First-principles data

formula	system	functional	ECN of Ba	mean bond length at Ba sites [Å]	ECN of Hf	mean bond length at Hf sites [Å]	ECN of O	mean bond length at O sites [Å]
Ba-substituted m-phase HfO2 (P21/c) with a Ba cation fraction of 3.12% and a compensating O-vacancy fraction of 1.56%	polar-phase (111) in-plane lattice, ε∥ = +1%, this phase in its lowest-energy epitaxial orientation, single quasirandom Hf31BaO63 supercell	r²SCAN+rVV10	6.4	2.573	6.6	2.116	3.3	2.114